compound & case & theory & remark & ΔSBH for electrons (positive = increase in effective work function) [eV] \\
\hline
Ti on Si's site in a stack of amorphous HfO2 and amorphous SiO2 between TiN(001) electrodes with 1.7 more O per nm² & 2.8 Å from the electrode's outer plane at interface 2 (with the amorphous SiO2), at a site bonded to 4 O, 8.6×10¹³ per cm² & r2SCAN meta-GGA & one site in one model; only its sign was checked against measurements & 0.10 \\
La on Ta's site in a stack of amorphous Ta2O5 between TiN(001) electrodes with 5.2 more O per nm² & 2.9 Å from the electrode's outer plane at interface 1, at a site bonded to 1 N + 6 O, 8.6×10¹³ per cm² & GGA-PBEsol & one site in one model; includes a wider rearrangement of the stack; another form of the defect shifts it differently; only its sign was checked against measurements & 0.01 \\
Ti on Zr's site in a stack of amorphous ZrO2 between TiN(001) electrodes with 5.2 more O per nm² & 2.3 Å from the electrode's outer plane at interface 1, at a site bonded to 1 N + 6 O, 8.6×10¹³ per cm² & r2SCAN meta-GGA & one site in one model; includes a wider rearrangement of the stack; only its sign was checked against measurements & 0.03 \\
Si-for-Ti substitution in the TiN(001)/a-Al$_{2}$O$_{3}$/TiN(001) stack (excess O: 5.2 nm⁻²) & distance to the outermost electrode plane 1.0 Å, interface 1, neighbours: 5 N, 1 O, sheet density 8.6×10¹³ cm⁻² & r2SCAN meta-GGA & one site in one model; the defect moves or rebonds away from this site; another form of the defect shifts it differently; only its sign was checked against measurements & -0.24 \\
F on O's site in a stack of amorphous HfO$_{2}$ between Ru(0001) electrodes & interface #1, 4.0 Å from the electrode's outermost atomic layer, in amorphous HfO$_{2}$, CN = 3 (Hf), 10.5×10¹³/cm² & HSE06 hybrid DFT & one site in one model; the defect moves or rebonds away from this site; run without spin; only its sign was checked against measurements & -0.07 \\